DFT results

## Mg3N2 in P-3m1, -3% biaxial strain in the (11-20) plane
BLYP results
atomic volume: 11.5 A^3/atom

## Bi2AlSbTe6 in Pm
TASK results
hole effective mass (harmonic mean over directions): 0.238 m0

## Cu2ZnGeS4 in Ama2
r2SCAN results
atomic volume: 18.5 A^3/atom

## AgCu in #166, uniaxially strained by -0.75% along [0001]
LDA results
DOS near E_F (about ±0.2 eV): 0.290 states/eV per atom
Fermi-surface average of v_F: 12.08 10⁵ m/s

## AgNbO3 in #12
TM results
median of the energy distribution of optical transitions: 6.113 eV

## CdTeMoO6 in P-421m
HSE06 results
calculated electronic band gap: 4.33 eV
measured: band gap = 3.59 eV (tetragonal)

## Ta4Pd in #69
EAM (force field) results
remark: doubtful: it relaxed to a cell whose proportions differ from the given one's by over 8%
G_Hill: 55.37 GPa
polycrystalline Young's modulus (Hill): 150.6 GPa
polycrystalline Poisson's ratio ν (Hill average): 0.360
isotropic aggregate V_P: 4.031 km s⁻¹
polycrystalline transverse sound velocity: 1.886 km s⁻¹
Θ_D (elastic): 242.5 K

## A15 V3Pd in Pm-3n, +2.25% shear strain between [001] and [110]
PBEsol results
DOS near E_F (about ±0.2 eV): 1.598 states/eV per atom
E_strained − E_unstrained: 1.344 meV per atom
stress in shear: 1.492 GPa

## C2H6Hg2O6S2 in C2/c
rVV10 results
remark: without LO-TO splitting
ω_max(Γ): 3089 cm⁻¹

## Ca2H3Br in #164
DSH results
calculated direct gap E_g,dir: 3.466 eV

## NaYSn2O6 in #123
PBEsol results
E_form: -2.10 eV/atom

## LiAgCu4Ga2S8 in #38, biaxially strained by +1% in the (010) plane
LDA results
DOS near E_F (about ±0.4 eV): 0.640 states/eV per atom

## Pb2Cd4Se3Te3 in #8
PBEsol results
smallest first-neighbour distance of selenium: 2.645 angstrom
longest Se bond length in the first coordination shell: 2.834 angstrom

## Cs2RbCrF6 in #225
MS-B86bl results
atomic volume: 21.1 A^3/atom

## ScNbCu4Ga2 in P4/mmm
MACE-MPA-0 (machine-learned potential) results
elastic modulus C44: 66.06 GPa
polycrystalline Poisson's ratio ν (Hill average): 0.339
isotropic aggregate V_P: 4.474 km s⁻¹
polycrystalline transverse sound velocity: 2.208 km s⁻¹
Θ_D (elastic): 301.7 K

## KIrO2 in #164
Hartree-Fock+SOC results
G_Hill: 61.71 GPa
polycrystalline Young's modulus (Hill): 159.9 GPa
elastic modulus C11: 293.8 GPa
elastic modulus C12: 93.82 GPa
elastic modulus C13: 38.00 GPa